Calculated properties

* trigonal Ba3SnTa2O9 (P-3m1): DFT-r2SCAN modulus of elasticity in shear 45.5 GPa, Young modulus 121 GPa, Poisson's ratio σ 0.32, density 7.43 g/cm³, bulk modulus (K) 113 GPa, elastic anisotropy (universal index) 0.33
* monoclinic YScO2Te (P21/m): DFT-r2SCAN modulus of elasticity in shear 38.4 GPa, Young modulus 101 GPa, Poisson's ratio σ 0.31, density 5.21 g/cm³, bulk modulus (K) 88.9 GPa, elastic anisotropy (universal index) 3.0
* cubic YbPb3 (Pm-3m): DFT-r2SCAN modulus of elasticity in shear 19.8 GPa, Young modulus 52.1 GPa, Poisson's ratio σ 0.32, density 11.4 g/cm³, bulk modulus (K) 47.0 GPa, elastic anisotropy (universal index) 0.09
* BaIrGa (P4/nmm): r2SCAN+rVV10 modulus of elasticity in shear 21.7 GPa, Young modulus 53.7 GPa, Poisson's ratio σ 0.24, density 8.46 g/cm³, bulk modulus (K) 25.3 GPa, elastic anisotropy (universal index) 3.7
* monoclinic Hg2Ge2AsP3 (C2): DFT-r2SCAN modulus of elasticity in shear 37.7 GPa, Young modulus 96.1 GPa, Poisson's ratio σ 0.27, density 6.42 g/cm³, bulk modulus (K) 70.7 GPa, elastic anisotropy (universal index) 0.64
* monoclinic Sr2LaV3O9 (C2/m): r2SCAN+U modulus of elasticity in shear 108 GPa, Young modulus 270 GPa, Poisson's ratio σ 0.26, density 5.80 g/cm³, bulk modulus (K) 185 GPa, elastic anisotropy (universal index) 0.01
* monoclinic Au2TiTe3 (C2/m): r2SCAN+rVV10 modulus of elasticity in shear 20.7 GPa, Young modulus 54.7 GPa, Poisson's ratio σ 0.32, density 8.94 g/cm³, bulk modulus (K) 49.2 GPa, elastic anisotropy (universal index) 0.92
* tetragonal CaMg2In5 (I4/mmm): DFT-r2SCAN modulus of elasticity in shear 21.4 GPa, Young modulus 55.4 GPa, Poisson's ratio σ 0.29, density 5.65 g/cm³, bulk modulus (K) 44.2 GPa, elastic anisotropy (universal index) 0.14
* monoclinic La4N2Se3 (C2/c): r2SCAN+rVV10 modulus of elasticity in shear 33.5 GPa, Young modulus 86.3 GPa, Poisson's ratio σ 0.29, density 6.01 g/cm³, bulk modulus (K) 66.5 GPa, elastic anisotropy (universal index) 0.45
* VSiO(PO4)2 (P4/ncc): r2SCAN+U modulus of elasticity in shear 48.0 GPa, Young modulus 99.4 GPa, Poisson's ratio σ 0.04, density 3.04 g/cm³, bulk modulus (K) 34.7 GPa, elastic anisotropy (universal index) 0.48
* orthorhombic La3In2 (Immm): DFT-r2SCAN modulus of elasticity in shear 21.4 GPa, Young modulus 55.1 GPa, Poisson's ratio σ 0.29, density 6.67 g/cm³, bulk modulus (K) 39.4 GPa, elastic anisotropy (universal index) 1.4
* tetragonal Sr4In2N (I41/amd): DFT-r2SCAN modulus of elasticity in shear 25.5 GPa, Young modulus 62.1 GPa, Poisson's ratio σ 0.22, density 4.69 g/cm³, bulk modulus (K) 36.7 GPa, elastic anisotropy (universal index) 0.14; vs measured: density = 4.69 g/cm³ (tetragonal, calculated from X-ray cell)